compound & space group & theory & theoretical density [g/cm^3] & decomposition energy (negative if stable) [meV atom⁻¹] & cohesive energy per atom [eV/atom] \\
\hline
CsAgH$_{2}$ & Immm, no. 71 & DFT-r2SCAN & 4.42 & 7 & 2.18 \\